{"compound": "wurtzite AlN", "space_group": "P63mc", "system": "Li on Al's site next to O on N's site, charge +1, spin 1, about Cs symmetry, nucleus: Al with 4 N at 1.87 to 1.89 Å, 1.89 Å from the atom with the most spin, mean of 2 alike, the lower in isotropic coupling's size of 2 such", "method": "PBEsol on HSE06 geometries", "remark": "the isotropic part lacks core polarization", "a_iso(²⁷Al) [MHz]": -9.62, "²⁷Al anisotropic hyperfine constant b (A∥ = a + 2b) [MHz]": 0.59}